First-principles data

We ran HSE06 on calcium substituting for silicon (Ca_Si) in 4H-silicon carbide (4H polytype, charge +1, spin 3/2, on the quasi-cubic site of Si, about Cs symmetry, nucleus: C with 4 Si at 1.86 to 1.90 Å, 5.54 Å from the atom with the most spin, mean of 2 alike) (remark: a state with opposed spins is lower; the ground state is unsure) and found that its isotropic ¹³C hyperfine coupling a is 3.05 MHz, its axial ¹³C hyperfine coupling b (A∥ = a + 2b) is 2.45 MHz, its net spin on the atom (in its Voronoi cell) is 0.061 electrons, its net s spin on the atom (in its PAW sphere) is 0.003 electrons and its net p spin on the atom (in its PAW sphere) is 0.039 electrons. We ran PBEsol on HSE06 geometries on a substitutional sodium impurity (Na_C) in carbon (space group Fd-3m) (charge -1, spin 1, about C2v symmetry, nucleus: C with 3 C at 1.47 Å and 1 Na at 1.93 Å, 3.09 Å from the atom with the most spin, mean of 2 alike) (remark: not a gapped ground state in this method) and found that its isotropic ¹³C hyperfine coupling a is 17.9 MHz, its axial ¹³C hyperfine coupling b (A∥ = a + 2b) is 13.9 MHz and its net spin on the atom (in its Voronoi cell) is 0.231 electrons. When the germanium-carbon pair (Ge_Al–C_O) in sapphire (aluminum oxide) (charge +1, spin 1, about C1 symmetry, nucleus: C with 1 Ge at 1.86 Å and 3 Al at 1.98 to 2.19 Å, part of the defect and with the most spin) is calculated with DD-PBE0 on HSE06 geometries, the isotropic ¹³C hyperfine coupling a is 33.4 MHz, the axial ¹³C hyperfine coupling b (A∥ = a + 2b) is -35.7 MHz and the net spin on the atom (in its Voronoi cell) is 1.461 electrons. When the magnesium-carbon pair (Mg_B–C_B) in h-boron nitride (space group P63/mmc) (at the measured lattice, charge +1, spin 1/2, about C1 symmetry, nucleus: C with 3 N at 1.31 to 1.40 Å, part of the defect, 4.02 Å from the atom with the most spin) is calculated with PBEsol on HSE06 geometries, the isotropic ¹³C hyperfine coupling a is -0.23 MHz, the axial ¹³C hyperfine coupling b (A∥ = a + 2b) is -0.42 MHz and the net spin on the atom (in its Voronoi cell) is 0.000 electrons.